Calculated properties

Within DFT (PBEsol), Co₅Si in Cmmm, no. 65 (ferromagnetically ordered) is found to have a mean atomic volume of 10.3 A^3/atom.
VW3C2N2 in P3m1 was studied in PET-OMat-S (machine-learned potential), where its ΔHf equals -0.34 eV/atom.
Mg₂Ir₂Ga₃ in C2/m, no. 12 was studied in DFT (PBEsol), where its mean atomic volume equals 16.7 A^3/atom.
Within r2SCAN+D3(BJ), AlPSiS in P3m1 is found to have a me* of 0.52 m0.